Simulation summary

With r2SCAN, we obtain for PtPdCo2 (P-6m2) a mass density of 13.16 g/cm3, a signed distance to the hull of all other phases (positive above) of 130 meV per atom, an energy of cohesion of 4.78 eV/atom and a density of states at the Fermi level of 0.91 per eV per atom.
Calculations on UPaLiO6 (P321) with r2SCAN yield a mass density of 7.99 g/cm3, a signed distance to the hull of all other phases (positive above) of 29 meV per atom and an energy of cohesion of 6.71 eV/atom.
With r²SCAN+U+rVV10, we obtain for CoCO3F (P-1) a mass density of 3.36 g/cm3 and a signed distance to the hull of all other phases (positive above) of 24 meV per atom.
Calculations on IrRuSe4 (P21/m) with r²SCAN+rVV10 yield a mass density of 8.82 g/cm3, a signed distance to the hull of all other phases (positive above) of 55 meV per atom, an energy of cohesion of 4.61 eV/atom and a density of states at the Fermi level of 0.17 per eV per atom.
Calculations on Ca5MgFe4C14O40 (P-1) with r2SCAN yield a mass density of 2.78 g/cm3, a signed distance to the hull of all other phases (positive above) of 21 meV per atom and an energy of cohesion of 5.80 eV/atom.
Calculations on HfFeNS2 (P3m1) with r²SCAN+rVV10 yield a mass density of 6.41 g/cm3, a signed distance to the hull of all other phases (positive above) of 66 meV per atom, an energy of cohesion of 5.75 eV/atom and a density of states at the Fermi level of 0.14 per eV per atom.
Calculations on Mg7B (P-3m1) with r2SCAN yield a mass density of 1.88 g/cm3, a signed distance to the hull of all other phases (positive above) of 7 meV per atom, an energy of cohesion of 2.30 eV/atom and a density of states at the Fermi level of 0.31 per eV per atom.
Calculations on Al3Be2Rh4Co2 (I4/mmm) with r2SCAN yield a mass density of 7.98 g/cm3, a signed distance to the hull of all other phases (positive above) of 30 meV per atom, an energy of cohesion of 5.28 eV/atom and a density of states at the Fermi level of 0.28 per eV per atom.
Calculations on MgLu3N (Pm-3m) with r2SCAN yield a mass density of 8.87 g/cm3, a signed distance to the hull of all other phases (positive above) of 33 meV per atom, an energy of cohesion of 4.71 eV/atom and a density of states at the Fermi level of 0.70 per eV per atom.
With r2SCAN, we obtain for Rh2BaGe2As4 (P21/c) a mass density of 6.95 g/cm3, a signed distance to the hull of all other phases (positive above) of 245 meV per atom, an energy of cohesion of 3.99 eV/atom and a density of states at the Fermi level of 0.29 per eV per atom.
Calculations on NbTaIrO7 (Cm) with r²SCAN+rVV10 yield a mass density of 7.11 g/cm3, a signed distance to the hull of all other phases (positive above) of 157 meV per atom, an energy of cohesion of 6.53 eV/atom and a density of states at the Fermi level of 0.13 per eV per atom.
Calculations on ScLaC2 (C2/m) with r²SCAN+rVV10 yield a mass density of 5.03 g/cm3, a signed distance to the hull of all other phases (positive above) of 29 meV per atom, an energy of cohesion of 6.40 eV/atom and a density of states at the Fermi level of 0.43 per eV per atom.
With r2SCAN, we obtain for Ca2Cu5Co4AuGe4O24 (P222) a mass density of 6.70 g/cm3, a signed distance to the hull of all other phases (positive above) of 54 meV per atom and an energy of cohesion of 4.65 eV/atom.
Calculations on Ru2SiO7 (C2221) with r²SCAN+rVV10 yield a mass density of 5.09 g/cm3 and an energy of cohesion of 5.42 eV/atom.
Calculations on Mn2Ir (P4/mmm) with r2SCAN yield a mass density of 11.98 g/cm3, a signed distance to the hull of all other phases (positive above) of 65 meV per atom, an energy of cohesion of 4.87 eV/atom and a density of states at the Fermi level of 0.42 per eV per atom.
Calculations on AuScTe3 (P63/mmc) with r²SCAN+rVV10 yield a mass density of 6.69 g/cm3, a signed distance to the hull of all other phases (positive above) of 301 meV per atom, an energy of cohesion of 3.57 eV/atom and a density of states at the Fermi level of 0.50 per eV per atom.